Calculated properties

| Crystal | Symmetry | Functional | γ_surf [J m-2] |
|---|---|---|---|
| B36Sc17Ti (10-11) surface | R-3m | r²SCAN | 2.92 |